Simulation summary

Compound & Symmetry & Case & Method & Remark & Average volume per atom [Å^3/atom] \\
\hline
Pd₃Zn & Pmmm, orthorhombic & - & DFT (PBEsol) & - & 14.2 \\
Y2NiIn & P4/mmm & - & rMS-RPBEl & - & 23.1 \\
NbNi₂ & Cmcm, orthorhombic & - & HSE06 hybrid DFT & doubtful & 12.9 \\
V₃W & Cmcm, orthorhombic & - & r2SCAN meta-GGA & - & 13.9 \\
Mg4TaVAs6 & Cm & - & r2SCAN meta-GGA & - & 25.7 \\
CaCrOS & Cmc2₁, orthorhombic & - & SevenNet-l3i5 (machine-learned potential) & doubtful: it relaxed to a cell whose proportions differ from the given one's by over 8% & 19.2 \\
W₂TiSi₂C₅ & R3m, rhombohedral & uniaxial [0001] strain of +1% & r²SCAN+rVV10 & - & 11.9 \\
In₃Ga₂Al₂Sb₇ & I-4m2, tetragonal & - & r2SCAN meta-GGA & - & 31.7 \\